According to ωB97M-V//ωB97X-D3(BJ), gaseous RhH(OAc)2⁺ (cation of: bis(acetato)hydridorhodium) has a ground-state 2S + 1 value of 2.

At the ωB97M-V//PBE0-D3(BJ) level, gaseous ZnEt shows a spin multiplicity of the lowest-energy spin state of 2.

At the ωB97M-V//PBE0-D3(BJ) level, gaseous In(nacnac) (nacnac: N,N'-dimethyl-2,4-pentanediiminato) shows a spin multiplicity of the lowest-energy spin state of 1.

At the ωB97M-V//ωB97X-D3(BJ) level, gaseous MoBr(CO)4⁻ (anion of: bromotetracarbonylmolybdenum) shows a ground-state 2S + 1 value of 1.

At the ωB97M-V//ωB97X-D3(BJ) level, gaseous RuOCl4⁻ (anion of: tetrachlorooxoruthenium) shows a ground-state 2S + 1 value of 2.

According to ωB97M-V//PBE0-D3(BJ), gaseous [MoCl4]2 (remark: a ground state's spin is unsure) has a spin multiplicity of the lowest-energy spin state of 5.

According to ωB97M-V//ωB97X-D3(BJ), gaseous RuCl2(NH2)⁻ (anion of: amidodichlororuthenium) has a ground-state 2S + 1 value of 3.

At the ωB97M-V//ωB97X-D3(BJ) level, gaseous Co(SiH2Cl)Cl(CO)3 shows a 2S + 1 of the lowest-energy spin state of 2.

According to ωB97M-V//ωB97X-D3(BJ), gaseous RuMeF3⁺ (rearranged, cation of: trifluoro(methyl)ruthenium) (remark: a ground state's spin is unsure; spin-contaminated; lacks the spin-orbit correction) has a ground-state 2S + 1 value of 2.

According to ωB97M-V//ωB97X-D3(BJ), gaseous Ir(thd)⁺ (cation of: (2,2,6,6-tetramethyl-3,5-heptanedionato)iridium) has a ground-state 2S + 1 value of 2.

At the ωB97M-V//PBE0-D3(BJ) level, gaseous NiCl2(py) (py: pyridine) shows a spin multiplicity of the lowest-energy spin state of 3.

According to ωB97M-V//ωB97X-D3(BJ), gaseous Rh(chd)⁻ (anion of: (1,3-cyclohexadiene)rhodium) has a ground-state 2S + 1 value of 3.

At the ωB97M-V//ωB97X-D3(BJ) level, gaseous B(CH2)(CH3)2 shows a 2S + 1 of the lowest-energy spin state of 2.

At the ωB97M-V//PBE0-D3(BJ) level, gaseous Rh(C5Me5)(chd) (chd: 1,3-cyclohexadiene) shows a spin multiplicity of the lowest-energy spin state of 1.

At the ωB97M-V//ωB97X-D3(BJ) level, gaseous Bi(OMe) (name: methoxobismuth) shows a ground-state 2S + 1 value of 3.

At the ωB97M-V//ωB97X-D3(BJ) level, gaseous NiFCl (name: chlorofluoronickel) shows a ground-state 2S + 1 value of 3.

According to ωB97M-V//ωB97X-D3(BJ), gaseous MoCl(NMe2)⁻ (anion of: chloro(dimethylamido)molybdenum) (remark: a ground state's spin is unsure) has a ground-state 2S + 1 value of 6.

At the ωB97M-V//ωB97X-D3(BJ) level, gaseous MnCp(NH2)⁺ (cation of: amido(cyclopentadienyl)manganese) shows a ground-state 2S + 1 value of 5.

At the ωB97M-V//ωB97X-D3(BJ) level, gaseous ZrClBr⁺ (cation of: bromochlorozirconium) shows a ground-state 2S + 1 value of 2.

According to ωB97M-V//ωB97X-D3(BJ), gaseous Ni(CH3O)(acac) (acac: acetylacetonate) has a 2S + 1 of the lowest-energy spin state of 3.

According to ωB97M-V//ωB97X-D3(BJ), gaseous Fe(O2CH)2⁺ (cation of: bis(formato)iron) has a ground-state 2S + 1 value of 6.

According to ωB97M-V//ωB97X-D3(BJ), gaseous Co(allyl)⁺ (cation of: (allyl)cobalt) (remark: spin-contaminated) has a ground-state 2S + 1 value of 2.

At the ωB97M-V//ωB97X-D3(BJ) level, gaseous GeHI (name: iodogermylene) shows a ground-state 2S + 1 value of 1.

According to ωB97M-V//ωB97X-D3(BJ), gaseous CH2CH2SH has a 2S + 1 of the lowest-energy spin state of 2.